formula & system & functional & shortest adsorbate-to-substrate Mo–Al bond distance [Å] & shortest adsorbate-to-substrate I–Al bond distance [Å] & length of the longest Mo-I bond within the adsorbed species [Å] \\
\hline
MoI$_4$ adsorbed on the Mo(110) surface precovered with 14.3 × 10^14 Al atoms/cm² & 1.12 nm² cell & rev-vdW-DF2 & 2.61 & 2.93 & 2.85 \\